DFT results

Q: What does DFT-r2SCAN give for Mn incorporated on the W sublattice in WC (P-6m2) (Δμi ≤ 0 and vacancy E_f ≥ 0 as the only bounds on the rich limits, no limits from other compounds) (remark: not checked against measurements)?
A: The dissolution energy of Mn from bulk Mn (W-rich) is 1.59 eV and the dissolution energy of Mn from bulk Mn (C-rich) is 1.13 eV.

Task: estimate the optB86b-vdW on r2SCAN geometries result for an interstitial Si atom in V₂AlC (P6₃/mmc) (remark: not checked against measurements).
Answer: E_sol(Si) vs. bulk Si 2.83 eV